Calculated properties

Experiment gives CaF2 (Fm-3m) a density of 3.179 g/cm³ (single crystal, 298 K) and a cohesive energy of 372.6 kcal/mol. DFT-r2SCAN gives Ni2In-type CaF2 (space group P63/mmc) a density of 3.60 g/cm3, an energy relative to competing phases of 191 meV/atom and a cohesive energy of 5.33 eV per atom.

DFT-r2SCAN gives monoclinic Na3TbHfO5 (space group C2/c) a density of 6.20 g/cm3.

r²SCAN+rVV10 predicts that triclinic CrSiTeO7 (space group P1) has a density of 4.37 g/cm3, an energy relative to competing phases of 50 meV/atom and a cohesive energy of 5.05 eV per atom.

DFT-r2SCAN gives Ru6Si (space group R-3m) a density of 11.29 g/cm3, an energy relative to competing phases of 153 meV/atom, a cohesive energy of 6.10 eV per atom and a N(EF) of 0.76 per eV per atom.

DFT-r2SCAN gives FePd2Sb2 (space group P-6m2) a density of 9.22 g/cm3, an energy relative to competing phases of 202 meV/atom, a cohesive energy of 3.73 eV per atom and a N(EF) of 0.53 per eV per atom.

DFT-r2SCAN gives RbMnTe2 (space group I-4m2) a density of 4.62 g/cm3, an energy relative to competing phases of 140 meV/atom, a cohesive energy of 2.88 eV per atom and a N(EF) of 0.38 per eV per atom.

Experiment gives CoBr2 (P-3m1) a density of 4.91 g/cm³ (hexagonal, 298 K) and a cohesive energy of 2.99 eV per atom (heats of formation). r²SCAN+rVV10 gives trigonal CoBr2 (space group P-3m1) a density of 5.00 g/cm3, an energy relative to competing phases of -182 meV/atom and a cohesive energy of 3.28 eV per atom.

DFT-r2SCAN predicts that orthorhombic TaPt (space group Pmma) has a density of 19.24 g/cm3, an energy relative to competing phases of 22 meV/atom, a cohesive energy of 7.49 eV per atom and a N(EF) of 0.46 per eV per atom.

r²SCAN+rVV10 gives triclinic SbSiTe4 (space group P-1) a density of 5.58 g/cm3, an energy relative to competing phases of 24 meV/atom, a cohesive energy of 3.03 eV per atom and a N(EF) of 0.10 per eV per atom.

r²SCAN+U gives monoclinic Cu12Mo3O16(SO4)5 (space group Pm) a density of 4.40 g/cm3 and an energy relative to competing phases of 10 meV/atom.

r²SCAN+rVV10 gives orthorhombic TaPd2Se4 (space group Pnma) a density of 7.87 g/cm3 and a N(EF) of 0.04 per eV per atom.

DFT-r2SCAN predicts that tetragonal Rh4O3 (space group P-4m2) has a density of 9.40 g/cm3, an energy relative to competing phases of 75 meV/atom, a cohesive energy of 4.89 eV per atom and a N(EF) of 0.69 per eV per atom.

DFT-r2SCAN predicts that trigonal Sr5PtC2S2 (space group P3m1) has a density of 4.14 g/cm3 and a cohesive energy of 4.77 eV per atom.

r²SCAN+rVV10 gives triclinic Al2Zr3P8O24F10 (space group P-1) a density of 3.09 g/cm3, an energy relative to competing phases of 26 meV/atom and a cohesive energy of 5.78 eV per atom.

r²SCAN+U gives tetragonal ZnNi3O4 (space group I4/mmm) a density of 6.83 g/cm3 and an energy relative to competing phases of 28 meV/atom.

r²SCAN+rVV10 gives triclinic Cu2Hg2SnO5 (space group P1) a density of 9.25 g/cm3, an energy relative to competing phases of 62 meV/atom, a cohesive energy of 3.68 eV per atom and a N(EF) of 0.08 per eV per atom.

r²SCAN+rVV10 gives triclinic V6Rh7Bi7 (space group P1) a density of 10.22 g/cm3, an energy relative to competing phases of 195 meV/atom and a cohesive energy of 4.53 eV per atom.

DFT-r2SCAN gives rhombohedral Be3WO6 (space group R3) a density of 5.62 g/cm3, an energy relative to competing phases of 188 meV/atom and a cohesive energy of 6.14 eV per atom.

DFT-r2SCAN predicts that monoclinic SrInGaO4 (space group P2/c) has a density of 5.61 g/cm3 and a cohesive energy of 4.87 eV per atom.

r²SCAN+D4 gives (C2H5ON)(As4O6) (space group P-1) a density of 2.87 g/cm3.

DFT-r2SCAN predicts that cubic Fe7Co8In (space group Pm-3m) has a density of 8.55 g/cm3, an energy relative to competing phases of 41 meV/atom, a cohesive energy of 4.71 eV per atom and a N(EF) of 0.23 per eV per atom.

DFT-r2SCAN gives PtAu2O5 (space group Cmmm) a density of 9.98 g/cm3, an energy relative to competing phases of 82 meV/atom and a cohesive energy of 3.58 eV per atom.

DFT-r2SCAN gives orthorhombic HfTa2Sn3 (space group Fmmm) a density of 11.69 g/cm3, an energy relative to competing phases of 58 meV/atom, a cohesive energy of 5.45 eV per atom and a N(EF) of 0.39 per eV per atom.

DFT-r2SCAN predicts that monoclinic W3Ni (space group P21/m) has a density of 17.41 g/cm3, an energy relative to competing phases of 41 meV/atom, a cohesive energy of 7.12 eV per atom and a N(EF) of 0.46 per eV per atom.

DFT-r2SCAN predicts that trigonal Sc2MgFeRh2 (space group P-3m1) has a density of 6.45 g/cm3, an energy relative to competing phases of 178 meV/atom, a cohesive energy of 4.76 eV per atom and a N(EF) of 0.60 per eV per atom.

r²SCAN+rVV10 predicts that trigonal Mg4InPSe4 (space group P3m1) has a density of 4.34 g/cm3, an energy relative to competing phases of 32 meV/atom, a cohesive energy of 3.64 eV per atom and a N(EF) of 0.02 per eV per atom.

DFT-r2SCAN gives triclinic Ti4Ta (space group P-1) a density of 6.99 g/cm3, an energy relative to competing phases of 97 meV/atom, a cohesive energy of 5.24 eV per atom and a N(EF) of 1.26 per eV per atom.

DFT-r2SCAN gives tetragonal Nb9O14 (space group P4mm) a density of 6.12 g/cm3, a cohesive energy of 6.66 eV per atom and a N(EF) of 0.212 per eV per atom.

DFT-r2SCAN predicts that monoclinic Gd4O5 (space group C2) has a density of 7.54 g/cm3, an energy relative to competing phases of 140 meV/atom, a cohesive energy of 6.67 eV per atom and a N(EF) of 0.07 per eV per atom.

DFT-r2SCAN predicts that orthorhombic CaYMnC2 (space group Pnma) has a density of 4.32 g/cm3, an energy relative to competing phases of 84 meV/atom, a cohesive energy of 5.16 eV per atom and a N(EF) of 0.08 per eV per atom.

r²SCAN+U gives monoclinic Rb2Cu3SbF11 (space group Cm) a density of 4.23 g/cm3.

r²SCAN+rVV10 gives monoclinic InSn3Sb (space group C2/m) a density of 5.61 g/cm3, a cohesive energy of 3.19 eV per atom and a N(EF) of 0.013 per eV per atom.